First-principles data

When the reaction SiH3Cl(g) → SiH2Cl* + H* (dissociative adsorption) at the two atoms of one dimer (bare Si and bare Si) on otherwise Cl-covered Si(001)-2×1 (2.36 nm² cell) is calculated with transition-state theory on RPBE//r²SCAN+rVV10 (remark: r2SCAN+rVV10 missed its lab check on barriers), the log10 reaction rate (s⁻¹ per free site, from the gas, 1 Torr, 400 °C) is 0.2, the log10 reaction rate (s⁻¹ per free site, from the gas, 1 Torr, 600 °C) is 0.6, the log10 reaction rate (s⁻¹ per free site, from the gas, 1 Torr, 800 °C) is 0.9 and the log10 reaction rate (s⁻¹ per free site, from the gas, 1 Torr, 1000 °C) is 1.2.
When the etch step (*O)SiF3 + H2O(g) → *OH + SiF3(OH)(g) (H2O breaking the last Si-O back bond; once the site has reacted with 2 HF) on low-cristobalite SiO2(101) surface with 4.9 F per 100 Å² (1.63 nm² cell) is calculated with transition-state theory on RPBE//r²SCAN+rVV10 (remark: r2SCAN+rVV10 missed its lab check on barriers), the log10 reaction rate (s⁻¹ per free site, from gas, 1 Torr, 25 °C) is -18.2, the log10 reaction rate (s⁻¹ per free site, from gas, 1 Torr, 250 °C) is -9.6 and the log10 reaction rate (s⁻¹ per free site, from gas, 1 Torr, 600 °C) is -4.9.